Calculated properties

Within PET-OMAD-S (machine-learned potential), orthorhombic strontium arsenide SrAs (space group Immm) is found to have a volume of 32 Å³ per atom.
La2Y2PtCu3 (space group Pmm2) was studied in HISS+SOC, where its volume equals 24 Å³ per atom.
orthorhombic intermetallic FePd$_{3}$Cu (space group Cmcm) was studied in PBEsol, where its volume equals 13 Å³ per atom.
monoclinic ordered Zn$_{0.4}$Hg$_{0.6}$S$_{0.4}$Te$_{0.6}$ (space group Cm) was studied in SG4, where its volume equals 28 Å³ per atom.